{"compound": "Cu2BaS2", "space_group": "I4/mmm", "system": "+3.6% shear deformation between [001] and [100]", "method": "PBE0", "calculated smallest direct gap [eV]": 1.543, "experiment": "unstrained Cu2BaS2 (α, Pnma): band gap 2.3 eV"}
{"compound": "ZnHg3Mg2S6", "space_group": "P3m1", "system": "pressure: 1 GPa", "method": "MACE-MPA-0+D3(BJ) (machine-learned potential)", "volume [Å³/atom]": 23}
{"compound": "Cu4PbCdO6", "space_group": "Pmm2", "method": "r2SCAN+D3(BJ)", "density of states within about 0.4 eV of the Fermi level [states/eV per atom]": 0.306}
{"compound": "MgGaInO4", "space_group": "R3m", "system": "+1.6% (0001) biaxial strain, out-of-plane dimension fixed", "method": "optB88-vdW", "energy relative to the unstrained cell [meV/atom]": 6.506, "mean in-plane stress, positive in tension [GPa]": 5.064}
{"compound": "Y2SrH8", "space_group": "P4/mmm", "method": "DFT (r2SCAN)", "energy of formation [eV/atom]": -0.5}
{"compound": "Zn3AuPt4", "space_group": "I4/mmm", "method": "DFT (r2SCAN)", "density [g/cm³]": 16.44, "mean distance to the nearest neighbour [Å]": 2.680, "lattice constant a [Å]": 4.030, "lattice constant c [Å]": 14.60, "mean distance from the Au site to its 12 nearest neighbours [Å]": 2.814}
{"compound": "Al6Eu2CaGe6", "space_group": "P-31m", "system": "-1.5% biaxial strain parallel to (0001)", "method": "DFT (r2SCAN)", "net moment [μB/atom]": 0.9}
{"compound": "Cd5ZnS3Se3", "space_group": "P3m1", "system": "-2.25% biaxial strain in the (10-10) plane, other dimensions held", "method": "HSE06@PBE", "calculated smallest direct gap [eV]": 1.609}
{"compound": "P3-VNaS2", "system": "under uniaxial strain of +1% in the [11-20] direction", "method": "DFT (r2SCAN)", "remark": "not the ground state; doubtful: the cells may be in different spin or electronic states, so their differences needn't come from the stated change", "density of states within about 0.2 eV of the Fermi level [states/eV per atom]": 0.611, "mean Fermi velocity [10⁵ m/s]": 1.040, "largest spin moment on one atom [μB]": 1.880}
{"compound": "Al (aluminium)", "system": "+3.38% shear deformation between [001] and [110]", "method": "EAM (force field)", "energy relative to the unstrained cell [meV/atom]": 1.878, "shear stress [GPa]": 1.072}
{"compound": "Cd7O3Te4", "space_group": "R3m", "method": "MACE-MPA-0 (machine-learned potential)", "energy of formation [eV/atom]": -0.5}
{"compound": "TiMoAl6", "space_group": "C2/m", "method": "revTPSS", "density of states within about 0.2 eV of the Fermi level [states/eV per atom]": 0.233}
{"compound": "Bi2AgSb", "space_group": "Pmmm", "method": "DFT (LDA)", "volume [Å³/atom]": 28}
{"compound": "GaB3N2P2", "system": "sheet, uniaxial ΔL/L0 = -1% along the in-plane direction orthogonal to a shortest lattice vector", "method": "GW (G0W0@r2SCAN)", "calculated smallest direct gap [eV]": 3.827}
{"compound": "AuAgRh8", "space_group": "P2/m", "method": "vdW-DF3-opt1", "density of states within about 0.2 eV of the Fermi level [states/eV per atom]": 1.278}
{"compound": "AlGaSe3", "space_group": "Cmc2_1", "system": "+1.2% biaxial strain parallel to (010)", "method": "r2SCAN+D3(BJ)", "calculated band gap [eV]": 2.1}